Zr2Ga2Al (Fdd2)
functional: r²SCAN
reflectance at a wavelength of 450 nm: 46 %
reflectance at a wavelength of 550 nm: 49 %
reflectance at a wavelength of 633 nm: 52 %
reflectance at a wavelength of 650 nm: 52 %

La3Cu2Al4 intermetallic (C2/m, monoclinic)
functional: r²SCAN
unscreened free-carrier plasma energy ħω_p: 2.96 eV
minimum unscreened ħω_p over polarizations: 2.60 eV
lowest plasmon energy: 12.48 eV
quasi-static Q_LSPR (−ε_1/ε_2) at 633 nm: 0.19
solar absorptivity of the opaque material: 41 %
visible transmittance T_vis at a film thickness of 10 nm: 24 %